Ta2AlC (P63/mmc), Au migration by the interstitial mechanism
functional: RPBE on r2SCAN geometries
remark: not checked against measurements
migration barrier within the (001) plane: 0.32 eV
upper bound on the migration barrier for three-dimensional diffusion: 11.02 eV
transition-state solution energy of Au, highest saddle, vs. elemental bulk Au: 1.69 eV

zinc-blende InP, migration of the Y$_\text{In}$–Vac$_\text{In}$ pair, path: the lowest for long-range travel, charge -3
functional: DFT-r2SCAN
barrier height for migration: 1.75 eV

Zr (P6$_{3}$/mmc, No. 194), vacancy-assisted yttrium migration, on Zr's site, paired with a vacancy of Zr
functional: optB86b-vdW on r2SCAN geometries
remark: not checked against measurements
migration barrier within the (001) plane: 0.61 eV
upper bound on the migration barrier for three-dimensional diffusion: 0.67 eV
peak energy of the highest impurity–vacancy exchange step, measured from the most strongly bound impurity–vacancy pair: 0.33 eV
solute–vacancy binding energy (positive = attractive): 0.15 eV

B2 Ta1 (P6/mmm, No. 191), lithium interstitial migration
functional: RPBE on r2SCAN geometries
remark: not checked against measurements
migration barrier within the (001) plane: 1.32 eV
migration barrier in all three dimensions: 1.97 eV
transition-state solution energy of Li, highest saddle, vs. elemental bulk Li: 7.02 eV
energy of the true interstitial relative to the lowest-energy configuration, in which it occupies a host site: 0.91 eV
E$_{m}$ for the direct interstitial mechanism, solute never residing on a host site: 0.40 eV